Formula  Symmetry  System  Method  E_form [eV/atom]
Li₂(N₃)Cl  #26  -  PBE  -0.7
Lu₃GaO₆  #36  -  LDA  -3.5
MgGe5As2  P-4m2  -  rev-vdW-DF2  -0.1
LaAgTe₂  #164  -  r2SCAN  -1.1
KInBi₂  #44  -  PBE  -0.2
BeBrF  #15  -  r2SCAN+rVV10  -2.3
Na₂NiO₂  #36  non-spin-polarized  r2SCAN+rVV10  -1.4
Li₅Fe₂N₄  #5  -  r2SCAN+rVV10  -0.5
Sr2Ru3Si3  P4/nmm  -  r2SCAN  -0.7
Nb₂CoRhB₂  #26  -  r2SCAN  -0.6
NaCaCl₃  #44  -  r2SCAN+rVV10  -2.5
NaZnAlN₂  #10  -  r2SCANh  -0.7